r2SCAN+rVV10 predicts that Hf$_{0.5}$Zr$_{0.5}$O$_2$ with the monoclinic P21/c structure, Ga acceptors on 12.5% of the cation sublattice, O-site vacancies (3.12%) providing charge compensation (lattice-matched to the polar phase's (111) plane under -2% biaxial strain, own minimum-energy orientation, cation disorder from a single Hf$_{14}$Zr$_{14}$Ga$_4$O$_{62}$ SQS) (remark: the monoclinic phase is strongly distorted) has a density of 7.680 g/cm³ and an effective polar phonon frequency of 320 cm-1.
r2SCAN+rVV10 predicts that Zn and Hf co-doped wurtzite Al$_{0.67}$Sc$_{0.33}$N (4.17% and 4.17% of cation sites, respectively) (zero external stress, random alloy modelled by one Al$_{28}$Sc$_{16}$Hf$_2$Zn$_2$N$_{48}$ SQS) has a density of 3.884 g/cm³, an effective polar phonon frequency (perpendicular to c) of 600 cm-1 and an effective polar phonon frequency (along c) of 471 cm-1.